Simulation summary

A (100) film of Mg2LaZn2 (about 9 Å thick (on the ordered crystal's own axes), with Sc for the outermost La) was studied in HISS, where its density of states within about 0.2 eV of the Fermi level equals 0.508 states/eV per atom. Within r²SCAN+SOC, gallium substituting for cadmium in CdInSbSe (R3m) (substituted fraction x = 1/7) is found to have a theoretical widest gap near the Fermi level of 0.277 eV and a theoretical gap between filled and empty levels of 0.000 eV. Within HSE06, GePt4Y (Pmma) is found to have a theoretical band gap of 0.00 eV. A neutral nitrogen-site vacancy in Ge2N4Sn (I-42d) (supercell size: 28 atoms) was studied in MS1, where its net spin moment of the cell equals 1 μB and its largest spin moment on one atom equals 0.192 μB. AlGa3N6Sc2 (010) (Cmmm) (film 6.4 angstroms in thickness) was studied in sX-LDA, where its theoretical band gap equals 0.74 eV. Within r²SCAN, a neutral oxygen-site vacancy (next to 1 Mn and 1 W) in Ba3Mn2O9W (P-3m1) (supercell size: 30 atoms) (remark: doubtful: the moment doesn't fit the electron count, so bands are partly filled on this k-mesh) is found to have a net spin moment of the cell of 16.24 μB and a largest spin moment on one atom of 3.727 μB. Gallium substituting for lead in Br6PbRb4 (R-3c) (substituted fraction x = 1/4) was studied in r²SCAN, where its substitution energy equals 1.49 eV. Within HSEsol, a sheet of MnSn2O2Cl2 (C2/m) (1 layer) (remark: not the ground state) is found to have a largest spin moment on one atom of 4.341 μB. GeTaO3 (C2) was studied in r²SCAN, where its mean distance from Ge to its 2 nearest neighbours equals 2.127 Å. Ba2Cu2OS3 (Fmmm) was studied in HSE12s, where its density of states within about 0.4 eV of the Fermi level equals 0.257 states/eV per atom and its highest zone-centre vibration of the computed cell equals 395.4 cm⁻¹. AgMgPtZr (110) (F-43m) (film 4.6 angstroms in thickness) was studied in LDA, where its work function equals 4.06 eV. A (10-10) thin film of AuSbYb (about 8 Å thick, with silver in place of the outermost gold) was studied in r²SCAN, where its work function equals 4.20 eV. Within r²SCAN+D3(BJ), neutral antisite rhodium on the gold sublattice (site 2 of 2) in Au2RhY (I-4m2) (32-atom host supercell, chemical potentials taken from the elemental phases) (remark: doubtful: it includes the strain energy of another functional's geometry) is found to have a formation energy of 0.86 eV. dirubidium chromium tetrachloride (100) (I4/mmm) (film 9.9 angstroms in thickness) was studied in r²SCAN+rVV10, where its net magnetic moment equals 0.57 μB/atom. Within TASK, MgGa2SnN4 (Pmm2) is found to have a median energy of the optical transitions of 8.033 eV. Within PBEsol, a neutral yttrium-site vacancy in a sheet of HSe2Y (supercell size: 32 atoms) (remark: doubtful) is found to have an electron affinity of 4.77 eV. CdS3Sn2 (I4/mmm) was studied in HSE06, where its theoretical band gap equals 0.00 eV. Within PET-MAD-S 1.6 (machine-learned potential), tin substituting for phosphorus (site 4 of 4) in P4RuSi4 (P1) (substituted fraction x = 1/24) is found to have a substitution energy of 2.56 eV. Molybdenum substituting for vanadium in palmierite-type strontium orthovanadate (substituted fraction x = 1/4) was studied in vdW-DF, where its net spin moment of the cell equals 1 μB and its largest spin moment on one atom equals 0.589 μB. O6UV2 (P-31m) was studied in LDA+U (remark: doubtful), where its density of states within about 0.4 eV of the Fermi level equals 0.571 states/eV per atom and its spin polarisation near the Fermi level equals 84.74 %. Lithium substituting for palladium (site 5 of 7) in Ag3Pd13 (Amm2) (substituted fraction x = 1/26) was studied in HSEsol, where its density of states within about 0.4 eV of the Fermi level equals 0.909 states/eV per atom. Within TPSS, AsAu2Cs (Cmcm) is found to have a volume of 34.9 Å³/atom. CoCuInSc (F-43m) was studied in PBEsol, where its theoretical band gap equals 0.00 eV. Ir2MnRu3 (P2/m) was studied in PBEsol, where its density of states within about 0.4 eV of the Fermi level equals 1.014 states/eV per atom, its spin polarisation near the Fermi level equals 2.19 %, its largest spin moment on one atom equals 1.653 μB and its energy of mixing from MnIr5 and MnRu5 in the P2/m structure equals -41.11 meV/atom.